DFT results

Crystal	Case	Method	Remark	Dissociation energy at 0 K [eV]
the gas-phase dissociation Fe(C2Me2)(CO)3⁺ → Fe(CO)3 + MeC≡CMe⁺	C2Me2: 2-butyne	ωB97M-V//ωB97X-D3(BJ)	not checked against measurements; the double hybrid and the other functionals disagree; far from the other functionals; a ground state's spin is unsure	4.21
gas-phase fragmentation of the CBrI⁻ anion to Br⁻ and neutral CI	-	ωB97M-V//ωB97X-D3(BJ)	not checked against measurements	1.51
gas-phase dissociation TeMeCl⁻ → TeCl⁻ + CH3	-	ωB97M-V//ωB97X-D3(BJ)	not checked against measurements	1.39
gas-phase dissociation SnH(NMe2)⁻ → SnH + NMe2⁻	-	ωB97M-V//ωB97X-D3(BJ)	not checked against measurements	2.77